{"formula": "ZrIrBe", "sg": "Pnma, orthorhombic", "case": "wavelength: 450, thickness: 10", "xc": "PBEsol, from the optical spectrum", "Drude plasma energy ħω_p [eV]": 3.71}
{"formula": "Ta₆AuGa", "sg": "Pm3̄, cubic", "case": "wavelength: 633, thickness: 10", "xc": "PBEsol, from the optical spectrum", "Drude plasma energy ħω_p [eV]": 3.81}
{"formula": "SrCuGa", "sg": "P-6m2", "xc": "r2SCAN, from the optical spectrum", "Drude plasma energy ħω_p [eV]": 5.74}
{"formula": "YTiGe", "sg": "P4/nmm", "xc": "r2SCAN, from the optical spectrum", "Drude plasma energy ħω_p [eV]": 2.79}
{"formula": "SrPt2Si2", "sg": "I4/mmm", "xc": "r2SCAN, from the optical spectrum", "Drude plasma energy ħω_p [eV]": 5.65}
{"formula": "SrTl₃", "sg": "P6₃/mmc, hexagonal", "xc": "r2SCAN, from the optical spectrum", "Drude plasma energy ħω_p [eV]": 5.01}
{"formula": "Ni₆Ga₂B", "sg": "Fm3̄m, cubic", "xc": "r2SCAN, from the optical spectrum", "Drude plasma energy ħω_p [eV]": 3.59}
{"formula": "Zn3F7", "sg": "Pmmm", "xc": "r2SCAN+rVV10, from the optical spectrum", "Drude plasma energy ħω_p [eV]": 2.25}